Nb4Zn3 in P6/mmm was studied in PBEsol, where its calculated E_gap equals 0.00 eV. Mg2Sr3P4 in C2/m (+2% (100) biaxial strain, out-of-plane dimension fixed) was studied in PET-OMat-S (machine-learned potential), where its E(ε) − E(0) equals 6.972 meV per atom and its avg. in-plane stress (+ = tension) equals 2.152 GPa. C26H34N4 in P-1 (external pressure of 3 GPa) was studied in SCC-DFTB+LJ (tight binding) (remark: doubtful), where its hole effective mass mh* harmonically averaged over directions equals 4.064 m0. infinite-layer YNiO2 in P4/mmm was studied in HSE06 (remark: doubtful), where its bulk modulus equals 164 GPa.